Within DFT-HSE06, interstitial H in amorphous In-Zn oxide (In:Zn = 1:1) (mean over samples, Fermi level at the conduction band minimum, against ½H2) (remark: a learned potential made the glass; the activation energy is too high, to judge by measurements) is found to have a lowest formation energy plus long-range migration barrier (charge +1) of -0.13 eV. Within DD-PBE0, interstitial hydrogen in amorphous indium gallium oxide (In:Ga = 1:1) (averaged over samples, Fermi level at EC, chemical potential from ½H2) (remark: a learned potential made the glass; the activation energy is too high, to judge by measurements) is found to have a lowest formation energy plus long-range migration barrier (charge +1) of 0.76 eV. a-In-Ga-Zn-O (In:Ga:Zn = 3:1:2) containing an H_i defect (structure 3, 168 atoms per cell, EF = EC, μ = ½E(H2)) was studied in DFT-HSE06 (remark: a learned potential made the glass; the activation energy is too high, to judge by measurements; corrected for the glass's own relaxation), where its lowest formation energy plus long-range migration barrier (charge +1) equals 0.11 eV. V_O defect in amorphous In-Zn oxide, In/Zn = 1/5 (structure 3, 150 atoms per cell, EF = EC, μ = ½E(O2)) was studied in HSE06 (relaxed in HSE06) (remark: a learned potential made the glass; not checked against measurements; corrected for the glass's own relaxation; a lower path may be missing), where its lowest formation energy plus long-range migration barrier (charge +2) equals 3.23 eV. V_O defect in amorphous Ga-Zn oxide, Ga/Zn = 1/2 (structure 1, 156 atoms per cell, EF = EC, μ = ½E(O2)) was studied in DFT-HSE06 (remark: a learned potential made the glass; not checked against measurements), where its lowest formation energy plus long-range migration barrier (charge +2) equals 4.49 eV. H interstitial in low-density amorphous InGaZnO4 (5.24 g/cm³) (structure 2, 168 atoms per cell, EF = EC, μ = ½E(H2)) was studied in HSE06 (relaxed in HSE06) (remark: a learned potential made the glass; the activation energy is too high, to judge by measurements), where its lowest formation energy plus long-range migration barrier (charge +1) equals 0.44 eV. interstitial hydrogen in amorphous indium zinc oxide (In:Zn = 2:1) (structure 3, 168 atoms per cell, EF = EC, μ = ½E(H2)) was studied in DD-PBE0 (remark: a learned potential made the glass; the activation energy is too high, to judge by measurements), where its lowest formation energy plus long-range migration barrier (charge +1) equals 0.11 eV. V_O in a-In-Ga-Zn-O (In:Ga:Zn = 2:1:3) (structure 2, 162 atoms per cell, EF = EC, μ = ½E(O2)) was studied in DD-PBE0 (remark: a learned potential made the glass; not checked against measurements; corrected for the glass's own relaxation), where its lowest formation energy plus long-range migration barrier (charge +2) equals 3.41 eV. Within DFT-HSE06, V_O in a-In-Ga-Zn-O (In:Ga:Zn = 2:3:1) (structure 5, 174 atoms per cell, EF = EC, μ = ½E(O2)) (remark: a learned potential made the glass; not checked against measurements) is found to have a lowest formation energy plus long-range migration barrier (charge +2) of 3.58 eV. an O vacancy in amorphous In2O3 (180-atom sample no. 1, Fermi level at the conduction band minimum, against ½O2) was studied in HISS (remark: a learned potential made the glass; not checked against measurements; corrected for the glass's own relaxation; a lower path may be missing), where its lowest formation energy plus long-range migration barrier (charge +2) equals 2.99 eV. interstitial hydrogen in amorphous gallium zinc oxide (Ga:Zn = 5:1) (averaged over samples, Fermi level at EC, chemical potential from ½H2) was studied in HSE06 (relaxed in HSE06) (remark: a learned potential made the glass; the activation energy is too high, to judge by measurements), where its lowest formation energy plus long-range migration barrier (charge +1) equals 1.09 eV. V_O in a-In-Ga-Zn-O (In:Ga:Zn = 1:1:2) (averaged over samples, Fermi level at EC, chemical potential from ½O2) was studied in DFT-r2SCAN (remark: a learned potential made the glass; not checked against measurements), where its lowest formation energy plus long-range migration barrier (charge +2) equals 3.44 eV. Within HISS, V_O in a-In-Ga-Zn-O (In:Ga:Zn = 10:1:1) (structure 7, 177 atoms per cell, EF = EC, μ = ½E(O2)) (remark: a learned potential made the glass; not checked against measurements; the highest saddle's energy is only estimated; corrected for the glass's own relaxation) is found to have a lowest formation energy plus long-range migration barrier (charge +2) of 3.28 eV. interstitial H in amorphous In-Ga-Zn oxide (In:Ga:Zn = 4:1:1) (174-atom sample no. 1, Fermi level at the conduction band minimum, against ½H2) was studied in DD-PBE0 (remark: a learned potential made the glass; the activation energy is too high, to judge by measurements), where its lowest formation energy plus long-range migration barrier (charge +1) equals 0.34 eV. an O vacancy in amorphous In-Ga oxide (In:Ga = 1:5) (mean over samples, Fermi level at the conduction band minimum, against ½O2) was studied in DFT-HSE06 (remark: a learned potential made the glass; not checked against measurements), where its lowest formation energy plus long-range migration barrier (charge +2) equals 4.41 eV. a-In-Ga-Zn-O (In:Ga:Zn = 5:1:6) containing an H_i defect (structure 6, 162 atoms per cell, EF = EC, μ = ½E(H2)) was studied in DFT-r2SCAN (remark: a learned potential made the glass; the activation energy is too high, to judge by measurements), where its lowest formation energy plus long-range migration barrier (charge +1) equals -0.04 eV.